When Sr3CaZn8 (R3m) is calculated with DFT-r2SCAN, the absorption of a small sphere in water (400 to 700 nm) is 29 μm²/μm³ and the absorption of a small sphere in water (700 to 1350 nm) is 2.7 μm²/μm³.

We ran r2SCAN+rVV10 on C$_{3}$F$_{4}$ (Pbcn) and found that its mean Bader charge (C) is 0.89 e and its mean Bader charge (F) is -0.67 e.

When TaV$_{3}$Ga$_{2}$C$_{2}$ (P3m1) is calculated with DFT-r2SCAN, the nearest neighbours (V–C) is 2.01 Å, the nearest neighbours (Ta–C) is 2.17 Å and the nearest neighbours (V–Ga) is 2.69 Å.

When C20H12Cl2N2 (P-1) is calculated with r2SCAN+rVV10, the electron density of states mass is 10 m_e, the effective density of conduction states at 300 K is 8.3e+20 per cm³, the distance to the next conduction band is 0.04 eV, the hole mass is 3.0 m_e, the hole density of states mass is 2.7 m_e and the effective density of valence states at 300 K is 1.1e+20 per cm³.

When Sc$_{5}$NiCu$_{4}$ (P4/mmm) is calculated with DFT-r2SCAN, the shear modulus is 44.5 GPa, the Young's modulus is 116 GPa, the Poisson ratio is 0.31, the density is 5.35 g/cm³, the hydrostatic bulk modulus is 99.6 GPa and the universal anisotropy index is 0.05.

We ran DFT-r2SCAN on LaAu$_{2}$Al$_{4}$Si (P4/nmm) and found that its resistivity times mean free path along worst axis is 38.1 ×10⁻¹⁶ Ω m².

We ran r2SCAN+rVV10 on C$_{9}$H$_{14}$O$_{3}$ (P$\bar{1}$) and found that its electrons per atom (filled shells, C 2p) is 2.9, its band centre from the valence band top (filled shells, C 2p) is -4.94 eV, its electrons per atom (filled shells, H 1s) is 0.6, its band centre from the valence band top (filled shells, H 1s) is -5.64 eV, its electrons per atom (filled shells, O 2p) is 4.7 and its band centre from the valence band top (filled shells, O 2p) is -5.01 eV.

When Ag$_{2}$Nb$_{4}$O$_{11}$ (Cc) is calculated with DFT-r2SCAN, the gap slope with pressure is -3.5 meV/GPa, the theoretical gap slope with log volume is 0.49 eV, the theoretical least direct gap slope with log volume is 0.18 eV and the hydrostatic bulk modulus is 139 GPa.

We ran DFT-r2SCAN on La2NH3 (C2/m) and found that its hole mass (along b) is 1.2 m_e, its hole mass (at 12° from c) is 4.0 m_e and its hole mass (at 12° from the normal to the bc plane) is 17 m_e.

We ran DFT-r2SCAN on Mg$_{8}$Rh$_{2}$Ag (C2/m) and found that its energy of formation is -0.28 eV/atom.

We ran r2SCAN shifted to the HSE06 gap on ZnPuF$_{5}$ (C2/c) and found that its refractive index at 589 nm (along b) is 1.50, its refractive index at 589 nm (at 4° from c) is 1.50 and its refractive index at 589 nm (nearly perpendicular to the bc plane) is 1.53.

When ordered Ba$_{0.5}$Sr$_{0.5}$MgIn (P$\bar{3}$m1) is calculated with DFT-r2SCAN, the resistivity times mean free path along worst axis is 33.9 ×10⁻¹⁶ Ω m².